We ran r2SCAN on rhombohedral InGa₄As₂Sb₃ (R3m) and found that its ΔHf is -0.29 eV/atom.
When rhombohedral Li₄BaAs₂ (R3̄m) is calculated with PBEsol, the ΔHf is -0.86 eV/atom.
We ran TPSS on tetragonal YNiSiN (P4/nmm) (remark: doubtful: it includes the strain energy of another functional's geometry) and found that its ΔHf is -1.18 eV/atom.
We ran PBEsol on orthorhombic Ti₂WAl₃ (Cmmm) and found that its ΔHf is -0.30 eV/atom.
When tetragonal TiTaNbC₃ (P4mm) is calculated with PET-OMat-S (machine-learned potential), the ΔHf is -0.70 eV/atom.
When orthorhombic Cs₃TaS₂Se₂ (Fmm2) is calculated with r2SCAN, the ΔHf is -1.45 eV/atom.
We ran HSE06 on tetragonal AgCuZnPbTe₄ (I4̄) (remark: doubtful: it includes the strain energy of another functional's geometry) and found that its ΔHf is -0.27 eV/atom.
When Pt3TeS3Se2 (P3m1) is calculated with r2SCAN+D3(BJ), the ΔHf is -0.44 eV/atom.